First-principles data

monoclinic MnNi₅Cu₃Zn in Cm, No. 8 by r2SCAN → net magnetization 0.54 μ_B/atom
orthorhombic SrCaMgIn₇ in Pmm2, No. 25 by r2SCAN → calculated band-gap energy 0.00 eV
monoclinic Tl₃Hg₂Sc₂F₁₁ in C2/m, No. 12, treated as non-magnetic by r²SCAN+rVV10 → volumetric mass density 6.55 g/cm³, E_coh per atom 4.30 eV/atom
monoclinic Na₃Ni₅O₁₀Br₂ in Cm, No. 8 by r²SCAN+rVV10 → formation enthalpy -1.20 eV/atom